Calculated properties

Calculations on the (010) face of As3 Ga2 In2 Sb1 (Cm, no. 8) (6.3 Å thin film) with DFT-PBEsol yield a specific surface energy of 0.56 J/m^2. With AM05, we obtain for the (001) face of Ag2 Al2 Cu1 (Immm, no. 71) (6.8 Å thin film) a specific surface energy of 1.47 J/m^2. With DFT (r2SCAN), we obtain for the (110) face of Ba1 Hg1 (Pm-3m, no. 221) (17.3 Å thin film) (remark: doubtful: it includes the strain energy of another functional's geometry) a specific surface energy of 0.48 J/m^2. With rigid-ion Morse (force field), we obtain for the (100) face of Li2 Mg1 O4 Zr1 (I-4m2, no. 119) (6.3 Å thin film) a specific surface energy of 1.36 J/m^2. With SevenNet-l3i5 (machine-learned potential), we obtain for the (100) surface of WReCo2P2 (Pmn21) (5.7 Å film) a specific surface energy of 1.78 J/m^2. With SevenNet-l3i5 (machine-learned potential), we obtain for the (10-10) face of Se1 Ti1 (P6<sub>3</sub>/mmc, no. 194) (5.8 Å thin film) a specific surface energy of 0.42 J/m^2. With DFT-PBEsol, we obtain for the (10-10) face of NiAs-type CrTe (3.5 Å thin film) a specific surface energy of 0.55 J/m^2. With PET-MAD-S 1.6 (machine-learned potential), we obtain for the (100) face of Cd2 F6 Hg1 (Immm, no. 71) (3.8 Å thin film) a specific surface energy of 0.55 J/m^2. With MEAM (force field), we obtain for the (10-10) face of Ni1 Pt1 (R-3m, no. 166) (6.2 Å thin film) a specific surface energy of 1.87 J/m^2. Calculations on the (11-20) face of Al2 N1 P1 (R3m, no. 160) (3.4 Å thin film) with PBEsol+D3(BJ) (remark: doubtful: it includes the strain energy of another functional's geometry) yield a specific surface energy of 0.82 J/m^2. Calculations on the (100) face of Hf1 Si2 Ti1 (Pmn2<sub>1</sub>, no. 31) (5.5 Å thin film) with PET-OMat-S (machine-learned potential) yield a specific surface energy of 1.82 J/m^2. Calculations on the (100) face of Bi1 Cu1 O1 Se1 (P4/nmm, no. 129) (3.9 Å thin film) with PBE+D4 (remark: doubtful: it includes the strain energy of another functional's geometry) yield a specific surface energy of 0.74 J/m^2. With DFT (r2SCAN), we obtain for the (11-20) surface of TiMoN2 (P-6m2) (3.5 Å film) (remark: doubtful: it includes the strain energy of another functional's geometry) a specific surface energy of 1.46 J/m^2. Calculations on the (001) surface of HfO2 (Pbca) (10.2 Å film) with DFT-PBE yield a specific surface energy of 1.57 J/m^2. With DFT (r2SCAN), we obtain for the (010) surface of VWCo2Si2 (Pmc21) (13.6 Å film) (remark: doubtful: it includes the strain energy of another functional's geometry) a specific surface energy of 3.14 J/m^2. With DFT (r2SCAN), we obtain for the (11-20) face of As3 Cd4 Cs1 (R-3m, no. 166) (4.5 Å thin film) a specific surface energy of 0.36 J/m^2. As measured, V (bcc, Im-3m) has a mean surface energy of 2.5 J/m². Calculations on the (110) face of V (Im-3m, no. 229) (6.4 Å thin film) with DFT-PBE yield a specific surface energy of 2.41 J/m^2. Calculations on the (11-20) face of Cd1 Te2 Zn1 (P3m1, no. 156) (8.8 Å thin film) with PET-OMAD-S (machine-learned potential) yield a specific surface energy of 0.22 J/m^2. Calculations on the (10-10) face of wurtzite CdS (7.1 Å thin film) with DFT-PBEsol yield a specific surface energy of 0.38 J/m^2. Calculations on the (11-20) face of C2 Nb1 Ta1 (R-3m, no. 166) (7.9 Å thin film) with PET-MAD-S 1.6 (machine-learned potential) yield a specific surface energy of 3.50 J/m^2. When Cr (bcc, Im-3m) is measured, the mean surface energy is 2.2 J/m². With MEAM (force field), we obtain for the (001) face of Cr (Im-3m, no. 229) (7.0 Å thin film) a specific surface energy of 2.36 J/m^2. Calculations on the (11-20) face of Mo1 Ta1 W1 (P3m1, no. 156) (9.1 Å thin film) with PET-OMat-S (machine-learned potential) yield a specific surface energy of 2.84 J/m^2. Calculations on the (0001) surface of trigonal Te (P3121) (7.9 Å film) with MS2 (remark: doubtful: it includes the strain energy of another functional's geometry) yield a specific surface energy of 0.60 J/m^2. Measurements on Ti (P63/mmc) find a mean surface energy of 1.7 J/m². Calculations on the (10-10) face of ω-Ti (14.5 Å thin film) with MACE-MPA-0 (machine-learned potential) yield a specific surface energy of 2.28 J/m^2. With DFT (LDA), we obtain for the (10-10) face of Cl2 Cs1 I1 (R-3m, no. 166) (7.2 Å thin film) (remark: doubtful: it includes the strain energy of another functional's geometry) a specific surface energy of 0.17 J/m^2. With PET-OMAD-S+D3(BJ) (machine-learned potential), we obtain for the (11-20) surface of LiGaSe2 (R3m) (12.2 Å film) a specific surface energy of 0.48 J/m^2. With DFT (r2SCAN), we obtain for the (010) surface of TaVO5 (P21/m) (9.3 Å film) a specific surface energy of 0.80 J/m^2. With rev-vdW-DF2, we obtain for the (010) face of Al1 Ga1 In3 P5 (Imm2, no. 44) (8.1 Å thin film) (remark: doubtful: it includes the strain energy of another functional's geometry) a specific surface energy of 0.83 J/m^2. With DFT (r2SCAN), we obtain for the (111) face of vacancy-ordered double perovskite Cs<sub>2</sub>SnCl<sub>6</sub> (Fm-3m, no. 225) (6.2 Å thin film) a specific surface energy of 0.08 J/m^2. Calculations on the (10-10) surface of hcp Tc (P63/mmc) (4.7 Å film) with DFT-PBE (remark: doubtful: it includes the strain energy of another functional's geometry) yield a specific surface energy of 2.56 J/m^2. Calculations on the (001) face of Ag1 Al5 (P2/m, no. 10) (20.8 Å thin film) with DFT (LDA) yield a specific surface energy of 0.97 J/m^2. Calculations on the (110) face of B2 VMn (10.2 Å thin film) with DFT (LDA) (remark: doubtful) yield a specific surface energy of 3.68 J/m^2.